DFT results

DFT-r2SCAN predicts that spinel GaV2O4 [Fd-3m] has a mean surface energy of the equilibrium shape of 1.37 J/m², a flatness of the equilibrium shape of 1, an elongation of the equilibrium shape of 1 and a formation energy of a 5 nm particle of -2.306 eV per atom.
DFT-r2SCAN gives Er₂RuSn₂SiTe [P4/nmm, no. 129] a mean surface energy of the equilibrium shape of 0.63 J/m², a share of the equilibrium shape on its main form of face of 57 %, a flatness of the equilibrium shape of 2.62, an elongation of the equilibrium shape of 1, a sphericity of the equilibrium shape of 0.77 and a formation energy of a 5 nm particle of -0.727 eV per atom.
DFT-r2SCAN predicts that TaNbB₄ [P6/mmm, no. 191] has a mean surface energy of the equilibrium shape of 1.73 J/m², a share of the equilibrium shape on its main form of face of 100 %, a flatness of the equilibrium shape of 1.04, an elongation of the equilibrium shape of 1, a sphericity of the equilibrium shape of 0.88 and a formation energy of a 5 nm particle of -0.588 eV per atom.
DFT-PBEsol predicts that LuAP (LuAlO₃) [Pnma, no. 62] has a mean surface energy of the equilibrium shape of 1.70 J/m², a share of the equilibrium shape on its main form of face of 58 %, a flatness of the equilibrium shape of 1.05, an elongation of the equilibrium shape of 1.05, a sphericity of the equilibrium shape of 0.92 and a formation energy of a 5 nm particle of -3.246 eV per atom.
r2SCAN+rVV10 gives silver aluminum sulfide (AgAlS₂) [P4̄m2, no. 115] (face: (0 0 1)) a mean surface energy of the equilibrium shape of 0.69 J/m², a share of the equilibrium shape on its main form of face of 58 %, a flatness of the equilibrium shape of 1.18, an elongation of the equilibrium shape of 1, a sphericity of the equilibrium shape of 0.93 and a formation energy of a 5 nm particle of -0.746 eV per atom.
DFT-r2SCAN gives Ti7N9 [C2/m] a mean surface energy of the equilibrium shape of 1.36 J/m², a share of the equilibrium shape on its main form of face of 51 %, a flatness of the equilibrium shape of 1.07, an elongation of the equilibrium shape of 1.12, a sphericity of the equilibrium shape of 0.85 and a formation energy of a 5 nm particle of -1.563 eV per atom.
r2SCAN+rVV10 gives Cs₂Ir₈BeAl₅Ge₂ [I4/mmm, no. 139] a mean surface energy of the equilibrium shape of 0.32 J/m², a share of the equilibrium shape on its main form of face of 88 %, a flatness of the equilibrium shape of 13.54, an elongation of the equilibrium shape of 1 and a sphericity of the equilibrium shape of 0.38.
r2SCAN+rVV10 gives KSrMg₂Sn₂ [P4/nmm, no. 129] a mean surface energy of the equilibrium shape of 0.40 J/m², a share of the equilibrium shape on its main form of face of 62 %, a flatness of the equilibrium shape of 3.17, an elongation of the equilibrium shape of 1, a sphericity of the equilibrium shape of 0.73 and a formation energy of a 5 nm particle of -0.362 eV per atom.